regular-density glassy SiO2 (structure created by bond switching), one CO molecule
functional: transition-state theory on rev-vdW-DF2 on r2SCAN+rVV10 geometries
remark: not checked against measurements; the glass is a bond-switching model; uncertain by an order of magnitude or more; a real film may be far more permeable
log10 of the permeability in mol/(m s Pa) (dilute gas, 25 °C, median over 5 cells): -29.5
log10 of the permeability in mol/(m s Pa) (dilute gas, 200 °C, median over 5 cells): -24.4
log10 of the permeability in mol/(m s Pa) (dilute gas, 400 °C, median over 5 cells): -21.7
log10 of the permeability in mol/(m s Pa) (dilute gas, 900 °C, median over 5 cells): -18.9